francium copper sulfide (FrCu3S2) (space group #164)
functional: r2SCAN with spin–orbit coupling
spin-splitting energy ΔE (VB): 0.00 meV
valence-band spin-splitting coefficient α: 0.00 eV Å
conduction-band spin splitting: 0.00 meV
spin-splitting strength α in the conduction band: 0.00 eV Å